Calculated properties

Within optB88-vdW, orthorhombic C2Cl4N3As [#63] is found to have a computed Eg of 2.91 eV.

Within PBEsol+DMFT, LaFe3O4 [Pm-3n] is found to have a computed Eg of 0.00 eV.

Within HSE06+D3(BJ), tetragonal Au2Bi2ZrO4Se2 [#139] is found to have a computed Eg of 1.02 eV.

Within WC, Mg5SnS4Te2 [P3m1] is found to have a computed Eg of 1.08 eV.

rhombohedral ordered Cd0.25Hg0.75S [#160] was studied in DFT-PBEsol, where its computed Eg equals 0.00 eV.

hexagonal NpCl3 [#176] was studied in HISS, where its computed Eg equals 4.58 eV.

monoclinic C10H12N2 [#9] was studied in GW (G0W0@r2SCAN), where its computed Eg equals 5.05 eV.

Within B3LYP, rhombohedral InAl3BAs5 [#160] is found to have a computed Eg of 0.71 eV.

Within DFT (r2SCAN), CuPt [Pmma] is found to have a computed Eg of 0.00 eV.

orthorhombic Mn5B6 [#65] (no spin) was studied in hybrid DFT (HSE06), where its computed Eg equals 0.00 eV.

trigonal Eu2Ni3 [#164] was studied in PBEsol+SOC, where its computed Eg equals 0.00 eV.

Within hybrid DFT (HSE06), tetragonal Rh3Ni3Ag2Al8 [#123] is found to have a computed Eg of 0.00 eV.